Formula  Space group  System  Method  Remark  Voronoi spin population of the atom [electrons]
4H-SiC  P63mc  P on Si's site next to interstitial H, 4H polytype, charge +1, spin 1/2, on the hexagonal site of Si, about C3v symmetry, nucleus: Si with 4 C at 1.87 to 1.92 Å, 3.15 Å from the atom with the most spin, mean of 6 alike  PBEsol on HSE06 geometries  this charge is never the stable one  0.012
baddeleyite-type HfO2  -  Nb-on-Hf substitution, charge -1, spin 1, about C1 symmetry, nucleus: Hf with 7 O at 2.04 to 2.27 Å, 3.41 Å from the atom with the most spin, mean of 2 alike  DD-PBE0 on HSE06 geometries  -  0.008